HSE06-D3(BJ)//r2SCAN+rVV10 run on beta-Si3N4 (0001) with 6.0 OH and 6.0 NH groups per nm², inhibitor layer of butanal (bound by butanal + H* → C4H9O*), 1.50 nm² supercell (remark: r2SCAN+rVV10 missed its lab check on layers' densities and losses; the slab has a lower form; this layer may not form) finished: reaction energy per added molecule from 4 to 4.7 per nm² = -0.55 eV, reaction energy per added molecule from 4.7 to 5.3 per nm² = -0.64 eV, reaction energy per added molecule from 5.3 to 6 per nm² = -0.33 eV, reaction energy per added molecule from 6 to 6.7 per nm² = 4.16 eV
r2SCAN+rVV10 run on amorphous HfO2 surface with an OH density of 6.7 nm⁻², inhibitor layer of ethanethiol (bound by EtSH + OH* → C2H5S* + H2O), 1.19 nm² supercell (remark: this method missed its lab check on layers' densities and losses; one patch of a glass that a learned potential made) finished: reaction energy per added molecule from 0 to 0.8 per nm² = 0.02 eV, reaction energy per added molecule from 0.8 to 1.7 per nm² = 0.02 eV, reaction energy per added molecule from 1.7 to 2.5 per nm² = -0.11 eV, reaction energy per added molecule from 2.5 to 3.3 per nm² = 0.23 eV, reaction energy per added molecule from 3.3 to 4.2 per nm² = 0.57 eV
rev-vdW-DF2//r2SCAN+rVV10 run on bare (111) face of platinum, inhibitor layer of aniline (bound by aniline → aniline*), 1.67 nm² supercell (remark: r2SCAN+rVV10 missed its lab check on layers' densities and losses) finished: reaction energy per added molecule from 0 to 0.6 per nm² = -2.37 eV, reaction energy per added molecule from 0.6 to 1.2 per nm² = -1.89 eV, reaction energy per added molecule from 1.2 to 1.8 per nm² = -1.42 eV, reaction energy per added molecule from 1.8 to 2.4 per nm² = 0.13 eV
RPBE//r2SCAN+rVV10 run on bare W(110), inhibitor layer of acetic acid (bound by AcOH → C2H3O2* + ½ H2), 1.48 nm² cell (remark: r2SCAN+rVV10 missed its lab check on layers' densities and losses) finished: reaction energy per added molecule from 0 to 0.7 per nm² = -1.33 eV, reaction energy per added molecule from 0.7 to 1.3 per nm² = -1.23 eV, reaction energy per added molecule from 1.3 to 2.7 per nm² = -1.20 eV, reaction energy per added molecule from 2.7 to 3.4 per nm² = -1.09 eV, reaction energy per added molecule from 3.4 to 4 per nm² = -1.11 eV, reaction energy per added molecule from 4 to 4.7 per nm² = -1.14 eV
rev-vdW-DF2//r2SCAN+rVV10 run on bare (110) face of molybdenum, inhibitor layer of N,N-dimethylaniline (bound by PhNMe2 → C8H10N* + ½ H2), 1.54 nm² supercell (remark: r2SCAN+rVV10 missed its lab check on layers' densities and losses) finished: reaction energy per added molecule from 0 to 0.7 per nm² = -3.26 eV, reaction energy per added molecule from 0.7 to 1.3 per nm² = -2.88 eV, reaction energy per added molecule from 1.3 to 2 per nm² = -2.30 eV
optB88-vdW on rev-vdW-DF2 geometries run on Ru(0001) (clean surface), ordered monolayer of the alkyne C6H10 (R-C≡CH → RCC* + ½ H2, R = butyl) (remark: not checked against measurements; a small difference, which magnifies errors) finished: reaction energy per additional molecule as coverage goes from 3.97 to 4.54 nm⁻² (negative if favourable) = -2.1 eV, reaction energy per additional molecule as coverage goes from 4.54 to 5.29 nm⁻² (negative if favourable) = -2.6 eV
optB88-vdW//r2SCAN+rVV10 run on amorphous SiO2 surface with an OH density of 4.1 nm⁻², inhibitor layer of CF3C2H4SH (bound by CF3C2H4SH + OH* → C3H4SF3* + H2O), 1.45 nm² supercell (remark: r2SCAN+rVV10 missed its lab check on layers' densities and losses; one patch of a glass that a learned potential made; the slab has a lower form; this layer may not form) finished: reaction energy per added molecule from 0 to 0.7 per nm² = 0.10 eV, reaction energy per added molecule from 0.7 to 1.4 per nm² = 0.27 eV, reaction energy per added molecule from 1.4 to 2.1 per nm² = 0.20 eV, reaction energy per added molecule from 2.1 to 2.8 per nm² = 0.25 eV
r2SCAN+rVV10 on rev-vdW-DF2 geometries run on clean α-Al2O3(0001) surface, ordered monolayer of the thiol C6HF5S (R-SH → RS* + H*, R = pentafluorophenyl, H* on a surface anion) (remark: not checked against measurements; a small difference, which magnifies errors) finished: reaction energy per additional molecule as coverage goes from 2.56 to 3.41 nm⁻² (negative if favourable) = -1.5 eV